SnPbCl4 in P-1
functional: PBEsol
longitudinal speed of sound in a polycrystal: 2.706 km/s
transverse speed of sound in a polycrystal: 1.374 km/s
elastic Debye temperature: 150.3 K

PNO in Cc, +1% biaxial strain in the (001) plane
functional: HSE06
lattice constant a: 6.686 Å
lattice constant b: 6.693 Å
lattice constant c: 4.641 Å
density: 2.604 g/cm³
mean distance to the nearest neighbour: 1.563 Å
shortest distance from N to its first shell of neighbours: 1.549 Å

Au$_{3}$AgZn$_{2}$ in P4/mmm, No. 123, on the lattice of Au3AgCu2
functional: PBEsol+SOC
density of states within about 0.2 eV of the Fermi level: 0.301 states/eV per atom

Ga$_{2}$AlBP$_{4}$ in R3m, No. 160
functional: PBEsol
remark: doubtful
mean electronic relative permittivity: 10.18
long-wavelength refractive index (mean over directions): 3.191

A15 Zr$_{3}$Au
functional: PET-OMAD-S (machine-learned potential)
bulk modulus: 118 GPa

Zr$_{3}$C in R$\bar{3}$c, No. 167
functional: MACE-MPA-0 (machine-learned potential)
elastic constant C44: 43.83 GPa
Poisson's ratio (Hill average): 0.344
longitudinal speed of sound in a polycrystal: 5.336 km/s
transverse speed of sound in a polycrystal: 2.602 km/s
elastic Debye temperature: 326.9 K

TiRhIr$_{2}$Al$_{8}$ in P4/mmm, No. 123
functional: r2SCAN+D3(BJ)-ATM
density of states within about 0.4 eV of the Fermi level: 0.421 states/eV per atom

InGaPSb in Pmn2$_{1}$, No. 31
functional: LDA
density of states within about 0.2 eV of the Fermi level: 0.043 states/eV per atom